Calculated properties

GGA-PBE run on GeSnSeTe (R3m, No. 160) finished: theoretical density = 5.829 g/cm³, average nearest-neighbour interatomic distance = 2.872 Å, unit cell dimension a = 4.248 Å, unit cell dimension c = 21.75 Å, average Ge-site bond length (6 nearest neighbors) = 2.996 Å
GGA-PBE run on PtPdAu2 (P2/m, No. 10), +1% uniaxial strain along [001] finished: theoretical energy gap = 0.0 eV
rev-vdW-DF2 run on ZrW5N6 (P-31m, No. 162) finished: density of states within about 0.4 eV of the Fermi energy = 0.434 states/eV per atom
PBE+D3(BJ) run on AlBNAs (Pmm2, No. 25) finished: theoretical density = 3.982 g/cm³, average nearest-neighbour interatomic distance = 1.703 Å, unit cell dimension a = 2.715 Å, lattice constant b = 5.341 Å, unit cell dimension c = 7.287 Å, average distance from the As site to the atoms in its nearest-neighbour shell = 2.108 Å